Calculations on Ge substituting for Bi in HBiSe2O6 (space group Cmc21) (1 in 4) with rVV10 yield a calculated widest band gap in the vicinity of the Fermi level of 1.731 eV and a calculated E_LUMO − E_HOMO of 0.000 eV.

With PET-OMat-S (machine-learned potential), we obtain for a substitutional rhodium impurity at the germanium site in Ge2N2O (space group Cm) (1/12 substitution) a ΔE_sub of 4.8 eV.

With r²SCAN+D3(BJ)-ATM, we obtain for a neutral In-on-Sb antisite in In4P3Sb (space group Pmm2) (32-atom cell, from the pure elements) a ΔEf of 1.5 eV.

With r²SCAN, we obtain for TaV3O10 (space group P1) a formation energy per atom of -2.6 eV/atom.

With r²SCAN+rVV10, we obtain for the (100) surface of VHfTaC3 (space group I4mm) (6.3 Å film) a calculated VBM–CBM gap of 0.0 eV.

With MACE-MPA-0 (machine-learned potential), we obtain for a substitutional copper impurity at the palladium site in PtPd3In4 (space group R3) (1/12 substitution) a ΔE_sub of 1.2 eV.

With GGA-PBEsol, we obtain for a neutral silicon vacancy in MoSi (space group P4/nmm) (32-site supercell, μ_Mo at the Mo-rich limit) a ΔEf of 2.3 eV.

Calculations on a two-dimensional (2D) nanosheet of La2GeI2 (space group R-3m) (2L) with HSE06+D3 yield a calculated lowest direct bandgap of 0.830 eV and a directionally averaged hole effective mass (harmonic mean) of 0.608 m₀.

With PET-MAD-S 1.6 (machine-learned potential), we obtain for the (100) surface of BaCrO4 (space group Cmcm) (slab thickness = 7.7 Å) a specific surface energy of 0.3 J m-2.

Calculations on Ag3Al7 (space group C2/m) with GGA-PBEsol yield a Debye temperature from elastic wave velocities of 327.3 K.

With HISS+SOC, we obtain for La2Ni3Si2 (space group C2/m) a calculated VBM–CBM gap of 0.0 eV.

With r²SCAN+D3(BJ)-ATM, we obtain for Cd8Zn8SeO15 (space group R3m) a largest local magnetic moment (spin contribution) of 0.004 μB.

Calculations on a neutral Pt-on-Cm antisite in CmPt2 (space group Fd-3m) (24-atom cell) with r²SCAN yield an electronic DOS in a window of about ±0.4 eV centered on the Fermi energy of 0.535 states/eV per atom, a spin polarisation of the electronic states near the Fermi level of 2.68 %, a net spin magnetisation per cell of 49.24 μB and a largest local magnetic moment (spin contribution) of 6.580 μB.

With r²SCAN, we obtain for a neutral carbon-on-nitrogen antisite (site 1 of 4) in Zr3Nb2CN4 (space group Cm) (30-atom host supercell) an electronic DOS in a window of about ±0.4 eV centered on the Fermi energy of 0.341 states/eV per atom.

With r²SCAN+rVV10, we obtain for KZrO3 (space group C2/m) (remark: doubtful: it includes the strain energy of another functional's geometry) a formation energy per atom of -2.8 eV/atom.

With LDA, we obtain for the (001) surface of Ti3MoPt (space group Cmcm) (6.6 Å film) an E_vac − EF of 4.2 eV.